formula	symmetry	method	average electron effective mass [m_0]
KCdSbBr₆	P312, no. 149	r2SCAN+rVV10	1.00
BiWSbO₆	C2, no. 5	r²SCAN	1.50